Q: What does DFT (r2SCAN) give for Rb2HfO3 (Pnma, No. 62)?
A: The magnetization M is 0.00 Bohr magnetons per atom.

Task: estimate the DFT (r2SCAN) result for NbV5 (P-3m1, No. 164).
Answer: magnetization M 0.00 Bohr magnetons per atom